tetragonal NiVBaP$_{2}$ (100) [I$\bar{4}$m2, #119], 7.7 Å thick / r2SCAN / D(E) averaged from about 0.2 eV below to about 0.2 eV above E$_{F}$ 0.403 states/eV per atom / spin polarisation of the electronic states near the Fermi level 16.99 % / maximum local spin moment 1.848 μB